Calculated properties

O-covered Mo(110) (0.50 ML, threefold sites, 2×1), surface Mo atom (bonded to O and 10 Mo, and to 2 O of the adsorbate; 1.0 Å below the adsorbate-free surface's top heavy atom) beside reacted 2,2,6,6-tetramethyl-3,5-heptanedione (enol) (split into C11H19O2 (on Mo) and H (on O)), θ = 0.55 nm⁻²
functional: RPBE ΔSCF on r2SCAN+rVV10 geometries
remark: its lab check passed, but had no case like this; other products may be lower
Mo 3d5/2 BE (vs. E_F, one-point calibration to experiment): 228.37 eV
Mo 3d5/2 BE shift from the substrate signal: 0.47 eV